DFT results

| Crystal | Symmetry | Theory | Remark | Result |
|---|---|---|---|---|
| monoclinic W2Ni3IrCo2 | Pm | HSE06 | doubtful: the cells may be in different spin or electronic states, so their differences needn't come from the stated change | mean atomic volume 12 Å³/atom |
| trigonal Hf2ZrC2N | P3m1 | MS-B86bl | doubtful: it includes the strain energy of another functional's geometry | ΔH_f -1.3 eV atom⁻¹ |
| tetragonal TaRhNiCu | I-4m2 | SevenNet-l3i5 (machine-learned potential) | - | ΔH_f -0.4 eV atom⁻¹ |
| hexagonal MgCu2 | P6_3/mmc | HSE06 | - | N(E) within ~0.4 eV of E_F 0.287 states/eV per atom |